First-principles data

alpha-quartz silica (P3_221, no. 154), substitutional C on the O site paired with substitutional C on the O site, charge state 0 | DFT-r2SCAN | Bader charge of Si (mean over 2 atoms 1.9 Å from the defect's centre) 3.10 e | Bader charge of Si (one atom 2.6 Å from the defect's centre) 3.11 e | Bader charge of O (one atom 2.7 Å from the defect's centre) -1.61 e | Bader charge of O (mean over 2 atoms 2.8 Å from the defect's centre) -1.62 e | Bader charge of O (one atom 2.9 Å from the defect's centre) -1.61 e | Bader charge of Si (one atom 3.1 Å from the defect's centre) 3.11 e